First-principles data

Compound, Case, Theory, Remark, Shortest Mo-Mo bond distance [Å], Longest Mo-Mo bond distance [Å], r(Mo_surf–C_ads) [Å], r(Mo_surf–Al_ads) [Å]
adsorbate-free Mo (110) facet, "surface Mo atom (bonded to 10 Mo, and to C and Al of the adsorbate; 0.1 Å above the adsorbate-free surface's top heavy atom) beside the adsorbed product of the step AlMe2* → AlMe* + Me* (earlier: AlMe3 monomer dissociates at its bond to Me), 0.89 nm⁻² coverage", r²SCAN+rVV10, the product may have lower forms, 2.70, 3.17, 2.32, 3.08